Simulation summary

| Compound | System | Method | Remark | Result |
|---|---|---|---|---|
| interstitial H atom in the subsurface layers of the Al/Ru-terminated RuAl(110) slab | 1.3 H nm⁻², minimum-energy site for 2.15 Å ≤ depth ≤ 4.3 Å | rev-vdW-DF2 | - | frequency ν of the softest of the three localized H modes with the host held fixed 1027 1/cm; middle of the three vibrational frequencies of H (host atoms fixed) 1031 1/cm; highest of the three vibrational frequencies of H (host atoms fixed) 1789 1/cm |
| added hydrogen atom in amorphous TaC | individual cell, minimum-energy site, local environment: Ta at 1.93, 2.00, 2.05 Å | r2SCAN | a learned potential made the glass | frequency of the lowest of three localized H vibrations with the host held fixed 693 1/cm; H vibrational frequency (host atoms fixed, middle of three modes) 1153 1/cm; highest of the three H vibrational frequencies with host atoms fixed 1504 1/cm |
| subsurface H interstitial in W(110) | adsorbate density 10.5 H nm⁻² (6/cell), lowest-energy subsurface position of the weakest-bound atom for depths down to 2.15 Å, remaining adsorbates on the surface | rev-vdW-DF2 | - | frequency ν of the softest of the three localized H modes with the host held fixed 949 1/cm; middle of the three vibrational frequencies of H (host atoms fixed) 1396 1/cm; highest of the three vibrational frequencies of H (host atoms fixed) 1578 1/cm |